First-principles data

An O atom (bonded to 1 In and 3 Zn; 3.00 Å from the defect) at interstitial H (charge -1; as a hydroxyl; nearest metals Ga at 2.7 Å, In at 2.8 Å, In at 2.8 Å, Zn at 2.9 Å and In at 2.9 Å) in a-InGaZnO₄ was studied in LAK on r²SCAN geometries (remark: such values missed their lab check; a learned potential made the glass; it may ionize in a larger cell; metals trap two of the electrons, and in HSE06 such forms are almost never as stable as charge +1), where its ¹⁷O quadrupolar coupling constant C_Q equals 1.23 MHz.